Compound	Space group	Case	Theory	Strain normal to the (0001) plane [%]
InSiTe3	P-31m	+2.4% biaxial strain in the (0001) plane	HSE06+D3	-1.476